Calculated properties

crystal	system	functional	remark	nearest-neighbour distance from the molecule's Hf to inhibitor O [angstrom]	vertical position of the precursor's Hf atom relative to the topmost non-hydrogen atom of the unperturbed layer, positive above [angstrom]	Bader net charge of the adsorbate [e]
a-Si3N4 slab terminated by NH2 (4.3 nm⁻²) and NH (4.3 nm⁻²)	HfCl4 adsorbed on a full inhibitor layer of acetylacetone (enol) (bound by Hacac + NH2* → C5H7O2* + NH3; 3.4 per nm²), less one molecule per cell,, 1.16 nm² supercell	r2SCAN+rVV10	one patch of a glass that a learned potential made; the slab has a lower form	2.12	1.4	-0.10